Calculated properties

We ran r²SCAN on the (100) surface of Ta2Fe3AlSb (Pnma) (no spin) and found that its work function is 4.2 eV.
When Sc2Ta2W3Re2 (I4/mmm) is calculated with r2SCAN+rVV10, the formation energy is -0.2 eV/atom.